Ni3SnN (space group Pm-3m) was studied in r²SCAN, where its net magnetic moment μ equals 0.00 μ_B/atom.